Computed values

When LiCuSiS3 in P1 (1 + 1 superlattice) is calculated with DFT (r2SCAN), the theoretical band gap is 2.05 eV.